Calculated properties

Within scalar-relativistic r2SCAN, the Ar + Ni system (two neutral atoms in free space) (spin-polarized (unrestricted), lowest state found) is found to have a net number of unpaired spins (0.2 Å apart) of 2, a net number of unpaired spins (0.25 Å apart) of 2, a net number of unpaired spins (0.3 Å apart) of 2, a net number of unpaired spins (0.35 Å apart) of 2, a net number of unpaired spins (0.4 Å apart) of 2 and a net number of unpaired spins (0.45 Å apart) of 2.
a gaseous Cs(g) atom (energetically lowest solution found without spin restriction) was studied in scalar-relativistic r2SCAN, where its net number of unpaired spins equals 1 and its highest occupied orbital energy equals -2.32 eV.
Within scalar-relativistic Hartree-Fock, an isolated pair of neutral Na and Te atoms (lowest electronic state found, spin-unrestricted) (remark: unlike r2SCAN's) is found to have a net number of unpaired spins (0.3 Å apart) of 1.
Within scalar-relativistic PBE0, the Sc + Se system (two neutral atoms in free space) (spin-polarized (unrestricted), lowest state found) (remark: unlike r2SCAN's) is found to have a net number of unpaired spins (1.4 Å apart) of 1.
Within scalar-relativistic MP2, the Si + V system (two neutral atoms in free space) (spin-polarized (unrestricted), lowest state found) (remark: unlike r2SCAN's) is found to have a net number of unpaired spins (1.3 Å apart) of 1 and a net number of unpaired spins (1.5 Å apart) of 1.
the Sr + Bi system (two neutral atoms in free space) (spin-polarized (unrestricted), lowest state found) was studied in scalar-relativistic r2SCAN, where its net number of unpaired spins (0.9 Å apart) equals 1, its net number of unpaired spins (1 Å apart) equals 1, its net number of unpaired spins (1.1 Å apart) equals 1, its net number of unpaired spins (1.2 Å apart) equals 1, its net number of unpaired spins (1.3 Å apart) equals 1 and its net number of unpaired spins (1.4 Å apart) equals 1.
an isolated pair of neutral Sc and Nb atoms (lowest electronic state found, spin-unrestricted) was studied in scalar-relativistic Hartree-Fock (remark: unlike r2SCAN's), where its net number of unpaired spins (1.2 Å apart) equals 2, its net number of unpaired spins (1.3 Å apart) equals 2, its net number of unpaired spins (1.4 Å apart) equals 2, its net number of unpaired spins (1.5 Å apart) equals 2, its net number of unpaired spins (1.6 Å apart) equals 2 and its net number of unpaired spins (1.8 Å apart) equals 2.
Within scalar-relativistic r2SCAN, the B + Cl system (two neutral atoms in free space) (spin-polarized (unrestricted), lowest state found) is found to have a net number of unpaired spins (0.7 Å apart) of 2, a net number of unpaired spins (0.8 Å apart) of 0.00, a net number of unpaired spins (0.9 Å apart) of 0.00, a net number of unpaired spins (1 Å apart) of 0.00, a net number of unpaired spins (1.1 Å apart) of 0.00 and a net number of unpaired spins (1.2 Å apart) of 0.00.
Within scalar-relativistic r2SCAN, the Te + Ba system (two neutral atoms in free space) (spin-polarized (unrestricted), lowest state found) is found to have a net number of unpaired spins (0.35 Å apart) of 2, a net number of unpaired spins (0.4 Å apart) of 2, a net number of unpaired spins (0.45 Å apart) of 2, a net number of unpaired spins (0.5 Å apart) of 2, a net number of unpaired spins (0.7 Å apart) of 0.00 and a net number of unpaired spins (0.8 Å apart) of 4.
an isolated pair of neutral Sc and Fe atoms (lowest electronic state found, spin-unrestricted) was studied in scalar-relativistic Hartree-Fock (remark: unlike r2SCAN's), where its net number of unpaired spins (0.35 Å apart) equals 3, its net number of unpaired spins (0.5 Å apart) equals 3, its net number of unpaired spins (1.6 Å apart) equals 3 and its net number of unpaired spins (1.8 Å apart) equals 3.
the Sb + W system (two neutral atoms in free space) (spin-polarized (unrestricted), lowest state found) was studied in scalar-relativistic r2SCAN, where its net number of unpaired spins (1.1 Å apart) equals 1, its net number of unpaired spins (1.2 Å apart) equals 1, its net number of unpaired spins (1.3 Å apart) equals 1, its net number of unpaired spins (1.4 Å apart) equals 1, its net number of unpaired spins (1.5 Å apart) equals 3 and its net number of unpaired spins (1.6 Å apart) equals 3.
the Te + Xe system (two neutral atoms in free space) (spin-polarized (unrestricted), lowest state found) was studied in scalar-relativistic ωB97M-V (remark: unlike r2SCAN's), where its net number of unpaired spins (0.6 Å apart) equals 2 and its net number of unpaired spins (0.9 Å apart) equals 2.
the F + As system (two neutral atoms in free space) (spin-polarized (unrestricted), lowest state found) was studied in scalar-relativistic Hartree-Fock (remark: unlike r2SCAN's), where its net number of unpaired spins (0.15 Å apart) equals 2 and its net number of unpaired spins (0.2 Å apart) equals 2.
the Ir + Bi system (two neutral atoms in free space) (spin-polarized (unrestricted), lowest state found) was studied in scalar-relativistic ωB97M-V (remark: unlike r2SCAN's), where its net number of unpaired spins (0.5 Å apart) equals 2.
Within scalar-relativistic r2SCAN, the C + Sn system (two neutral atoms in free space) (spin-polarized (unrestricted), lowest state found) is found to have a net number of unpaired spins (0.45 Å apart) of 0.00, a net number of unpaired spins (0.5 Å apart) of 0.00, a net number of unpaired spins (0.6 Å apart) of 0.00, a net number of unpaired spins (0.7 Å apart) of 0.00, a net number of unpaired spins (0.8 Å apart) of 0.00 and a net number of unpaired spins (0.9 Å apart) of 0.00.
the Ar + As system (two neutral atoms in free space) (spin-polarized (unrestricted), lowest state found) was studied in scalar-relativistic ωB97M-V (remark: unlike r2SCAN's), where its net number of unpaired spins (0.3 Å apart) equals 1 and its net number of unpaired spins (0.8 Å apart) equals 1.